Calculated properties

Compound, Space group, Theory, Enthalpy of formation [eV per atom], expt.
CrAu₂O₆, C2/c, DFT (PBE), -0.69, -
In₃AgZr₅, P6₃/mcm, DFT (r2SCAN), -0.31, -
FeGd₃O₆, Cmc2₁, DFT (r2SCAN), -3.24, -
VNaF₃, R3̄, r2SCAN+U, -2.98, -
Ti4CuP3, P-31m, DFT (PBEsol), -0.93, -
Ba₂H₃I, P3̄m1, hybrid DFT (HSE06), -0.99, -
ZrLiRbF₆, F4̄3m, DFT (PBE), -3.38, -
LiCd2, I4/mmm, DFT (r2SCAN), -0.21, -
TlS, P21/c, r2SCAN+rVV10, -0.28, "TlS (I4/mcm): formation enthalpy -52.72 kJ/mol, or -0.2732 eV/atom (298 K)"
Cd₂K₂Te₃, Cmc2₁, DFT (r2SCAN), -0.84, -
PdCoP, P6̄2m, DFT (PBE), -0.51, -
Ag2Se7S11, P1, DFT (PBE), 0.03, -